Computed values

With r2SCAN, we obtain for the V_P^0 defect in Y2Ir5P2 in P4/mmm, no. 123 (36-atom cell, chemical potentials of the pure elements) a defect formation energy of 3.74 eV.
With rVV10, we obtain for the Ti_Pd^0 defect in TiPdTe4 in P-3m1, no. 164 (24-atom cell, chemical potentials of the pure elements) a defect formation energy of -0.73 eV.
Calculations on a neutral Sn vacancy in Zr5Sn3S in P63/mcm (36-atom cell, from the pure elements) with OFR2 (remark: doubtful: it includes the strain energy of another functional's geometry) yield a defect formation energy of 3.83 eV.
With LDA, we obtain for the V_Mo^0 defect in TiNbMo2Al12 in I4/mmm, no. 139 (32-atom cell, chemical potentials of the pure elements) (remark: doubtful: it includes the strain energy of another functional's geometry) a defect formation energy of 1.57 eV.
Calculations on the V_Ga^0 defect in BaPt2Ga2 in I4/mmm, no. 139 (25-atom cell, chemical potentials of the pure elements) with PBEsol yield a defect formation energy of 1.69 eV.
Calculations on the V_Ag^0 defect (site 2 of 3) in Ag6Cu in I4/mmm, no. 139 (Cu-rich case, periodic cell with 35 atoms) with PBEsol yield a defect formation energy of 1.03 eV.
Calculations on the V_Cu^0 defect (9-fold site) in Au2Cu2Sn in I4mm, no. 107 (25-atom cell, chemical potentials of the pure elements) with r2SCAN yield a defect formation energy of -0.14 eV.
Calculations on the V_Zr^0 defect in Zr2RhNiCu2In2 in P-4m2, no. 115 (32-atom cell, chemical potentials of the pure elements) with PBEsol yield a defect formation energy of 1.96 eV.
With r2SCAN, we obtain for the V_F^0 defect (site 2 of 3) in Rb4KF5 in Immm, no. 71 (30-atom cell, chemical potentials of the pure elements) a defect formation energy of 6.44 eV.
Calculations on a neutral Cl interstitial in LiBaInCl6 in P312 (27-atom cell, from the pure elements) with r²SCAN+D3(BJ)-ATM yield a defect formation energy of 0.54 eV.
With MACE-MPA-0 (machine-learned potential), we obtain for the V_Al^0 defect in Ti4AlSnC2 in P-6m2, no. 187 (32-atom cell, chemical potentials of the pure elements) a defect formation energy of 2.35 eV.
With OFR2, we obtain for a neutral Nb vacancy (site 3 of 3) in Nb3WV2C6 in Pm (24-atom cell, from the pure elements) (remark: doubtful: it includes the strain energy of another functional's geometry) a defect formation energy of 4.04 eV.
With HSE06, we obtain for a neutral Pt vacancy in PtAu in P4/nmm (36-atom cell, Pt-rich) (remark: doubtful: it includes the strain energy of another functional's geometry) a defect formation energy of 1.22 eV.
With rMS-RPBEl, we obtain for a neutral Ag vacancy in AgCu4In in F-43m (24-atom cell, from the pure elements) (remark: doubtful: it includes the strain energy of another functional's geometry) a defect formation energy of 0.95 eV.
With r²SCAN+rVV10, we obtain for a neutral Fe vacancy in Ta5Mo4Fe in P4/mmm (40-atom cell, from the pure elements) a defect formation energy of 2.48 eV.
Calculations on the Hf_Ti^0 defect (3-fold site) in HfTi3C2 in P63/mmc, no. 194 (48-atom cell, chemical potentials of the pure elements) with r2SCAN yield a defect formation energy of 0.15 eV.